Computed values

crystal & symmetry & functional & remark & result \\
\hline
TaW4 & P-1, no. 2 & DFT-LDA & - & near-Fermi-level density of states (DOS, window half-width ≈ 0.4 eV) 0.404 states/eV per atom \\
In4AuSb2As3 & Imm2 & r2SCAN meta-GGA & - & near-Fermi-level density of states (DOS, window half-width ≈ 0.4 eV) 0.401 states/eV per atom; maximum zone-centre vibrational frequency of the computational cell 214.5 cm^-1; In4AuSb5–In4AuAs5 mixing energy (Imm2 endmembers as reference) 3.105 meV per atom \\
WCr5 & Cmmm, no. 65 & r2SCAN meta-GGA & doubtful: two programs disagree under PBEsol & near-Fermi-level density of states (DOS, window half-width ≈ 0.4 eV) 0.227 states/eV per atom \\
Rh3Al & P4/mbm, no. 127 & vdW-DF3-opt2 & - & near-Fermi-level density of states (DOS, window half-width ≈ 0.4 eV) 0.877 states/eV per atom \\